BaPbSn2O6 in R32 was studied in LC-ωPBE, where its computed min. direct gap equals 8.743 eV.

Within PBEsol, WCrOs in No. 74 (on the lattice of WCrFe) is found to have an average DOS within approximately ±0.2 eV of the Fermi level of 0.770 states/eV per atom.

Within r2SCAN, PtRhCo8 in No. 83 (+3% biaxial strain in the (001) plane) is found to have a computed band gap E_g of 0.00 eV.

Within PET-OMat-S (machine-learned potential), Lu4FeCd3 in P4/mmm (remark: doubtful: it relaxed to a cell whose proportions differ from the given one's by over 8%) is found to have a bulk elastic modulus of 58 GPa.

Within HSE06, PdCdIn4 in No. 123 is found to have an average DOS within approximately ±0.2 eV of the Fermi level of 0.293 states/eV per atom.

beta-Li3N in P63/mmc (+1.5% shear strain between [11-20] and [1-100]) was studied in BLYP, where its directional harmonic mean hole mass ⟨1/m_h*⟩⁻¹ equals 1.081 mₑ, its strain-induced change in total energy equals 0.261 meV atom⁻¹ and its shear stress equals 0.452 GPa.

Within HSEsol, CoPd in Pnma is found to have an average DOS within approximately ±0.2 eV of the Fermi level of 0.320 states/eV per atom, a spin polarisation near the Fermi level of -44.94 % and a max. atomic spin moment m_s of 2.410 μ_B. In experiments on CoPd (phase not stated), the ordered moment is 2 μB (for Co, neutron diffraction).

Within mTASK, ZrSeTe in No. 2 (on the lattice of ReSeTe) is found to have an average DOS within approximately ±0.4 eV of the Fermi level of 0.306 states/eV per atom.

C30H16N9 in P-1 was studied in HSE06+D3(BJ), where its E_f equals 0.20 eV atom⁻¹.

MgTiZn in No. 129 was studied in PBEsol+DMFT, where its max. long-lived d moment (PM state) equals 0.218 μ_B, its largest instantaneous d-shell magnetic moment equals 1.722 μ_B and its mass enhancement factor equals 1.194.

Sm2CoGe2 in No. 12 was studied in PBE, where its unit-cell parameter a equals 10.85 Å, its lattice parameter b equals 4.260 Å, its cell parameter along the c axis equals 10.42 Å and its interaxial angle β in the conventional cell equals 119.2 °.

Within rVV10, Be2Sn2P3Bi in No. 5 is found to have a volume per atom of 22.9 Å^3/atom.